First-principles data

According to the study of a defect (r²SCAN+rVV10, against HSE06's band edges), the Te_Se defect in 2H-WSe2 has a defect formation energy E_f (EF at midgap, most favorable chemical potentials) of 0.17 eV.
At the the study of a defect (r²SCAN, against HSE06's band edges) level, the F_i defect in cubic Ga8SbAs7 [F-43m] shows a defect formation energy E_f (EF at midgap, most favorable chemical potentials) of 1.30 eV and a ΔEf of the interstitial (EF at mid-gap, μ of the pure element) of -2.41 eV.